Simulation summary

- hexagonal ZrCuGa (P6₃/mmc, no. 194), r2SCAN-optimized geometry: r2SCAN (remark: the lattice has imaginary phonons at 295 K in one or more functionals) Sharvin conductance per unit area through the (0001) plane 0.713 ×10¹⁵ S/m², Sharvin conductance per unit area through the (101̄0) plane 0.622 ×10¹⁵ S/m², Sharvin conductance per unit area through the (112̄0) plane 0.639 ×10¹⁵ S/m², Sharvin conductance per unit area through the (101̄1) plane 0.698 ×10¹⁵ S/m²
- the gas-phase ion-pair formation e⁻ + BMe2(NH2) → BMe(NH2)⁺ + CH3⁻ + e⁻: PBE0-D3(BJ)//ωB97X-D3(BJ) (remark: not checked against measurements) thermodynamic threshold energy at 0 K 10.53 eV
- the aqueous conversion of [Zr(C2O4)(OH)3(H2O)]⁻ (distorted octahedral, singlet, ligand bound by 2 carboxyl O) to [Zr(C2O4)(OH)3]⁻ (trigonal bipyramidal, singlet, ligand bound by 2 carboxyl O), balanced by liquid water; ligand, in any protonation state: oxalate: LC-ωPBE-D3(BJ)/SMD//B3LYP-D4 with no outer waters (remark: not checked against measurements) standard Gibbs free energy change at 25 °C 12.2 kJ/mol
- H-terminated Ge(100)-(2×1) (one H per dimer atom), gain peak (mostly the umbrella of CH3 bonded to N; the lower in wavenumber of 2 such) in the infrared difference spectrum (after less before, reacting groups only, field normal to the surface, 20 cm-1 line width) of the step Ge-H* + SiMe3(NMe2) → Ge-NMe2* + SiHMe3, simulation cell of 1.3 nm²: r2SCAN+rVV10 (remark: not checked against measurements; this method's intensities are noisy on Si and Ge, and weak ones by twofold or more; the product may have lower forms) IR intensity gained per cell (single-line equivalent at equal height) 1.0 km/mol
- interstitial O in a non-crystalline In-Ga-Zn mixed oxide (In:Ga:Zn = 1:4:1 by moles of metal), at a site where it rests at charge 0 as a peroxide ion, with O bonded to Ga at 1.84 Å, Zn at 2.04 Å, and O bonded to In at 2.22 Å, Ga at 2.28 Å: r2SCAN (remark: a learned potential made the glass; not checked against measurements, and a related check on crystals missed; a single hole may be bound too weakly; one site in one model; includes a lasting rearrangement of the glass; a lower form of another sort isn't counted; the holes would rather be in the valence band) U_eff -0.44 eV
- L21 Cu₂TiIn: RPBE + Boltzmann transport with electron-phonon scattering (remark: the same calculation in r2SCAN missed its lab check) ρph(295 K) 20.9 micro-ohm cm, electron mean free path λ at 295 K, from the ρλ product and the phonon-limited resistivity 6.14 nm
- gas-phase dissociative ionization e⁻ + ZnEtPh → ZnEt + Ph⁺ + 2 e⁻: r2SCAN-D4//ωB97X-D3(BJ) (remark: not checked against measurements) thermodynamic threshold energy at 0 K 11.46 eV
- HfO₂(1̄11) (monoclinic, hydroxylated, 2.3 terminal OH nm⁻² + 2.3 bridging OH nm⁻²), C atom (in C13H17Hf; bonded to 3 H and Hf) of the adsorbed product of the step O-H* + Hf(MeCp)2Me(OMe) → O-Hf(MeCp)2Me* + MeOH, adsorption density 0.76 nm⁻²: PBEsol ΔSCF on r2SCAN+rVV10 geometries (remark: its lab check passed, but had no case like this; the product may have lower forms) C 1s core-electron binding energy (CEBE) from the adsorbate-free substrate's vacuum level on a scale anchored to one measured line 288.13 eV
- clean (010) face of orthorhombic NiSi (Pnma, shortest axis b), F atom (bonded to Si of the surface) of adsorbed atomic F, adsorption density 0.89 nm⁻²: PBEsol ΔSCF on r2SCAN+rVV10 geometries (remark: its lab check passed, but had no case like this; the thin slab distorts; the surface is metastable, as it has a lower form) F 1s binding energy (referenced to the Fermi level, calibrated to one measured line) 685.10 eV
- gaseous CdMe⁺, singlet, cation of: methylcadmium: ωB97X-D3(BJ) Hirshfeld atomic charge of Cd 0.88 e, Hirshfeld partial charge on the methyl (Me) ligand 0.12 e
- NH₂/NH-terminated amorphous Si₃N₄ after structural rearrangement, one impact of a neutral 25 eV Ar atom, incident along the normal, on a line that passes 1.32 Å from N 3.1 Å below the top and 1.86 Å from N 2.8 Å below the top, slab at 0 K: r2SCAN molecular dynamics (remark: one trajectory, not a mean; a learned potential made the glass) deepest penetration of the argon projectile beneath the uppermost slab atom (negative if it stays above that atom) 2.56 angstrom, distance of closest approach between the projectile and any H atom 2.01 angstrom, distance of closest approach between the projectile and any N atom 1.90 angstrom, distance of closest approach between the projectile and any Si atom 1.62 angstrom, maximum Si recoil energy in the slab 3.20 eV, maximum N recoil energy in the slab 3.28 eV
- a single Ru adatom on Ta(110) with Ga in a quarter of its top layer: RPBE (remark: not checked against measurements; the added element's arrangement is assumed) hopping diffusion barrier E_hop along the lowest-barrier direction 1.117 eV, adatom–surface atom exchange barrier, Eex 0.805 eV
- gas-phase dissociation CH2SiMe3⁺ (rearranged) → SiMe3⁺ + CH2, parent molecule: trimethylsilylmethyl radical: ωB97M-V//ωB97X-D3(BJ) (remark: not checked against measurements) ΔE of dissociation at 0 K 4.13 eV
- Ru on Al's site in a stack of amorphous Al2O3 between Ru(0001) electrodes, 2.0 Å from the electrode's outer plane at interface 1, at a site bonded to 3 O + 2 Ru, 10.5×10¹³ per cm²: HSE06 (remark: one site in one model; includes a false magnetism of the electrode; far spins add noise; a hybrid's energy for a metal is a doubtful reference; not checked against measurements) formation energy at the electrode's Fermi level (against hcp Ru and fcc Al) 4.63 eV
- dangling orbital on nitrogen bridging two Si atoms close to where nitrided SiO₂ meets the (110) face of silicon, 0.3 Å into the amorphous SiO2 from interface 2, total charge +1, reaction: N-H + H in a bond of the channel → bare N + H2: HSE06 (remark: one path at one site in one model; a route with other bond changes is lower; not checked against measurements) forward reaction barrier 2.35 eV
- gas-phase dissociative electron attachment e⁻ + Mo(NtBu)2Cl2 → Mo(NtBu)2Cl⁻ + Cl: PBE0-D3(BJ)//ωB97X-D3(BJ) (remark: not checked against measurements) thermodynamic threshold energy at 0 K 2.72 eV
- wurtzite AlN alloyed with Gd at 16.7% of the cation sites, (0001) thin film under +3% biaxial strain, one quasirandom Al₄₀Gd₈N₄₈ supercell: r2SCAN (remark: not checked against measurements) unit-cell edge length a 3.329 angstrom, cell length c 4.997 angstrom
- reaction Mo((CH3)3CN)2(N(CH3)2)2* → Mo((CH3)3CN)2(CH3NCH2)(N(CH3)2)* + H* on Mo(110) precovered with 24.0 B per nm², A = 1.75 nm²: rev-vdW-DF2 (remark: the barrier may be too high, as the path starts above the reactants' lowest state; the search may have missed a lower arrangement of the layer) stretched C-H bond length in the TS geometry (bond breaking) 1.52 angstrom, rigid-slab imaginary frequency at the first-order saddle point, given as a positive number 1057 cm^-1, net adsorbate charge at the transition state from Bader analysis -0.46 e, ΔZPE‡ (forward) -0.14 eV
- reactant complex of the gas-phase reaction Si(CH3)3(NHSi(CH3)3) + Si(OH)2(OSiH3)2 → Si(CH3)3(OSi(OH)(OSiH3)2) + Si(CH3)3(NH2), singlet; second reactant: a molecular model of a geminal silanol; surface modeled: silica: PW6B95-D3(BJ)//ωB97X-D3(BJ) (remark: not checked against measurements) ΔH(298 K) relative to separated reactants -39.7 kJ/mol
- surface reaction H₂(ad) → 2 H(ad) on Ru(0001) with coadsorbed CO (9.8 nm⁻²), A = 1.02 nm²: RPBE//rev-vdW-DF2 reaction barrier measured from the adsorbed reactant 0.08 eV, reverse reaction barrier with respect to separately adsorbed products 0.66 eV, energy of the activated complex relative to the reactant in the gas phase 0.11 eV, change in transition-state energy from the clean surface, with both energies relative to the gas 0.35 eV
- hydroxylated monoclinic ZrO2(-111), with 4.5 bridging OH per nm², tetrakis(dimethylamido)hafnium adsorbed on a full inhibitor layer of (dimethylamino)trimethylsilane (bound by SiMe3(NMe2) + H* → SiC3H9* + C2H7N; 3.0 per nm²), less one molecule per cell,, 1.33 nm² cell: ωB97M-V//r2SCAN+rVV10 (remark: not checked against measurements; includes a rearrangement of the surface) molecular E_ads, negative for exothermic adsorption -1.07 eV
- missing O atom with H added, near the boundary of amorphous Al₂O₃ on amorphous In₃GaZn₂O₈, distance from interface 1 into the amorphous In₃GaZn₂O₈: 2.6 Å: HSE06 (remark: one site in one model; shallow levels aren't counted; the passivant doesn't stay bonded at the defect; includes a wider rearrangement of the stack; its depth differs with its charge) stable charge state across the a-In₃GaZn₂O₈ band gap 3 e
- gaseous GaH2I, name: dihydridoiodogallium: CCSD(T)//ωB97X-D3(BJ) (remark: not checked against measurements; probably a little low, as the bonds to iodine come out too short) vertical first electron affinity 0.41 eV, E(neutral) − E(anion) at the anion's equilibrium geometry 1.82 eV
- free pair of neutral lithium and manganese atoms, b = 0 trajectory on the lowest electronic state found, as a function of relative translational energy: scalar-relativistic Hartree-Fock (remark: not checked against measurements) closest-approach distance at 1000 eV 0.259 angstrom, closest-approach distance at 3000 eV 0.147 angstrom